Compound, Symmetry, Case, Theory, Result
Mo4Sn3PbO16, R3, -, HSE06, V/N 17.9 A^3/atom
monoclinic Pd3PtSn4, Pm, -, HSE12s+SOC, V/N 19.2 A^3/atom
zinc-blende BeSe, F-43m, +1.2% biaxial strain in the (111) plane, HSE06, frequency of the lowest Γ-point optical mode (negative values denote imaginary frequencies) 493.7 cm⁻¹
tetragonal HfZrCdAg, P4mm, -, r2SCAN, V/N 20.8 A^3/atom
orthorhombic AuAgIn3Sn, Pmm2, -, PET-MAD-S 1.6 (machine-learned potential), V/N 24.3 A^3/atom
cubic Sr2TlTaO6, Fm-3m, -, HSE06, ν_VRH 0.354; isotropic aggregate VP 5.391 km s⁻¹; aggregate shear-wave velocity VS 2.561 km s⁻¹; Debye temperature from elastic constants 353.6 K
trigonal HfTi2SiC4, P3m1, -, PBEsol, ΔHf -0.16 eV per atom
Sr2YScAg2Se6, Cm, -, PBEsol, frequency of the lowest Γ-point optical mode (negative values denote imaginary frequencies) 12.76 cm⁻¹